Computed values

| Crystal | Symmetry | System | Functional | Calculated smallest direct gap [eV] |
|---|---|---|---|---|
| double perovskite Cs2CuBiBr6 | - | - | r²SCAN | 1.710 |
| Ga2SeS | - | sheet, +0.5% biaxial strain in its plane | r²SCAN | 3.050 |
| zincblende GeC | F-43m | +1.2% [111] uniaxial strain | GW (G₀W₀@PBE) | 3.723 |
| MoSSe | P6_3mc | - | optB88-vdW | 1.599 |